Formula  Symmetry  Theory  Remark  Result
TlCdFBr2  P21/m  r2SCAN+rVV10  without LO-TO splitting  highest Γ-point phonon frequency 334 cm⁻¹
SrCo3Ga2  P6/mmm, no. 191  hybrid DFT (HSE06)  -  net magnetization 0.83 Bohr magnetons per atom